First-principles data

| Compound | Space group | Method | Result |
|---|---|---|---|
| Zr$_2$Ti$_3$Rh | R-3m | r²SCAN | nearest neighbours (Ti–Rh) 2.58 Å; nearest neighbours (Zr–Zr) 2.99 Å |
| SbB$_3$O$_6$ | C2 | r2SCAN shifted to the HSE06 gap | onset of direct absorption at 1 per μm 5.85 eV; calculated onset above band gap 0.53 eV; onset of direct absorption at 10 per μm 5.88 eV; direct absorption at 589 nm 0.00 per μm; efficiency of an ideal solar cell 0.5 μm thick by direct absorption 0.0 % |